Calculated properties

We ran GGA-PBEsol on polar orthorhombic (Pca21) HfO2 with Sr on 6.25% of the cation sites and compensating vacancies on 3.12% of the O sites (stress-free, one quasi-random Hf30Sr2O62 cell, uniform polarization reversal through the tetragonal structure) (remark: the same calculation in r2SCAN+rVV10 missed its lab check; the tetragonal structure is distorted; real films switch at far lower fields) and found that its intrinsic coercive field from the path's steepest slope (forward) is 10.5 MV/cm and its intrinsic coercive field from the path's steepest slope (backward) is 9.2 MV/cm.
When Al,F-codoped polar orthorhombic ZrO2 (Pca2₁) with Al on 6.25% of cation sites and F on 3.12% of anion sites (stress-free, one Zr30Al2O62F2 SQS, homogeneous ferroelectric reversal, oxygen shifting across the cation planes via the Pbcm phase) is calculated with r²SCAN (remark: the same calculation in r2SCAN+rVV10 missed its lab check; real films switch at far lower fields), the intrinsic coercive field from the path's steepest slope (forward) is 14.0 MV/cm and the intrinsic coercive field from the path's steepest slope (backward) is 12.2 MV/cm.
When polar orthorhombic (Pca21) HfO2 with Ca on 3.12% of the cation sites and compensating vacancies on 1.56% of the O sites (biaxially strained (+2%) (001) film, single Hf31CaO63 SQS, coherent polarization reversal by exchange of the polar and nonpolar spacer layers) is calculated with DFT-LDA (remark: the same calculation in r2SCAN+rVV10 missed its lab check; real films switch at far lower fields), the intrinsic coercive field from the path's steepest slope (forward) is 23.8 MV/cm and the intrinsic coercive field from the path's steepest slope (backward) is 16.4 MV/cm.
We ran GGA-PBEsol on polar orthorhombic (Pca21) HfO2 with Co on 3.12% of the cation sites and compensating vacancies on 1.56% of the O sites (stress-free, one quasi-random Hf31CoO63 cell, uniform polarization reversal with the polar and spacer layers swapping roles) (remark: the same calculation in r2SCAN+rVV10 missed its lab check; another path to the same state is lower; real films switch at far lower fields) and found that its intrinsic coercive field from the path's steepest slope (forward) is 17.5 MV/cm and its intrinsic coercive field from the path's steepest slope (backward) is 14.8 MV/cm.